DFT results

Within PBEsol, a (110)-oriented surface of tetragonal InPdTiZr in #99 (12.8 Å film) is found to have a surface energy of 1.53 J/m².
Within PBEsol, the point defect Ru_Co (site 4 of 7) in trigonal Co7CuNi2 in #156 (4.76% Ru) is found to have a N(E) within ~0.4 eV of E_F of 1.024 states/eV per atom, a spin polarisation near the Fermi level of -46.33 %, a net magnetic moment of the simulation cell (spin only) of 35.56 μ_B and a largest local magnetic moment (spin contribution) of 1.681 μ_B.
trigonal FeH6MgRb2 in #164 was studied in v2-sregTM, where its electron band mass equals 1.45 m₀.
Within MACE-MPA-0 (machine-learned potential), VS2 in P42/mnm is found to have a volume per atom of 17.2 Å3/atom.
Within HSE06, orthorhombic HgNi5 in #65 (remark: doubtful: the cell isn't fully relaxed) is found to have a calculated bandgap energy of 0.00 eV.
Within AM05, the point defect Ag_Cd in trigonal CdMgS4Zn2 in #156 (1 in 4) (remark: doubtful: it includes the strain energy of another functional's geometry) is found to have a substitutional energy of 1.85 eV.
A two-dimensional (2D) nanosheet of rhombohedral chromium(III) chloride in #148 (1 layer) was studied in r²SCAN+rVV10, where its largest local magnetic moment (spin contribution) equals 2.955 μ_B.
A (100)-oriented surface of tetragonal AgAl4Cu2 in #107 (4.1 Å film) was studied in WC (remark: doubtful: the cell's symmetry or starting geometry may have kept it from a lower structure), where its workfunction equals 4.11 eV.
Within HSEsol, the (11-20) surface of CaZnOS in P63mc (5.6 Å film) is found to have an ionization potential (IP) of 5.89 eV.
Within PBEsol, the point defect Vac_Mn^{0} (site 1 of 2) in rhombohedral GeMn4S8 in #166 (26-atom cell, from the pure elements) is found to have a ΔE_f of 0.42 eV.
Within PBEsol, orthorhombic Al4AuBa2Pt in #38 is found to have a lowest optical-branch frequency at the BZ center (negative for an imaginary mode) of 60.26 1/cm.
Within r²SCAN+rVV10, monoclinic ordered MoS0.5Se1.5 in #6 is found to have a formation energy from the elements of -0.71 eV per atom.
The point defect Nb_Al in L12 titanium trialuminide in #221 (1 in 24) was studied in vdW-DF2, where its N(E) within ~0.4 eV of E_F equals 0.521 states/eV per atom.
Within mBEEF, a (010)-oriented surface of orthorhombic Al2GaHf3NiPd2 in #38 (12.2 Å film) is found to have a workfunction of 4.11 eV.
A two-dimensional (2D) nanosheet of monoclinic I6Mg2V in #12 (2 layers) was studied in HSE06+D3(BJ), where its magnetization M equals 0.33 μB per atom.
trigonal Br4Sb4SeTe3 in #156 was studied in r2SCAN (remark: doubtful: it includes the strain energy of another functional's geometry), where its formation energy from the elements equals -0.47 eV per atom.
Within r2SCAN, a (010)-oriented surface of monoclinic Cl6RbV in #12 (6.9 Å film) is found to have a conduction band minimum below the vacuum level of 6.29 eV.
The point defect Sb_Sn (6-fold site) in trigonal As2Se6Sn3 in #147 (1 in 9) was studied in MACE-MPA-0 (machine-learned potential), where its substitutional energy equals 0.52 eV.
Within r2SCAN, a (110) film of MgNi2Ga (about 8 Å thick, with In for the outermost Ga) (remark: doubtful) is found to have a N(E) within ~0.2 eV of E_F of 0.454 states/eV per atom.
Within rev-vdW-DF2, the point defect In_Sn in monoclinic Ag4Ge2La3Sn2 in #12 (1 in 6) is found to have a N(E) within ~0.4 eV of E_F of 0.339 states/eV per atom.
Al substituting for Si in a sheet of SiTe (1 in 18) was studied in r²SCAN+D3(BJ)-ATM, where its calculated largest gap near E_F equals 0.466 eV and its calculated E_LUMO − E_HOMO equals 0.000 eV.
A (110)-oriented surface of tetragonal AuZr3 in #123 (6.8 Å film) was studied in MS-B86bl, where its workfunction equals 3.64 eV.
Within r2SCAN, a (100)-oriented surface of tetragonal Al3Pt4Zn in #139 (6.0 Å film) is found to have a workfunction of 4.82 eV.
The point defect Ga_In^{0} (site 1 of 3) in trigonal Al4GaIn3P8 in #156 (48-atom cell, from the pure elements) was studied in HSE06 (remark: doubtful: it includes the strain energy of another functional's geometry), where its ΔE_f equals -0.51 eV.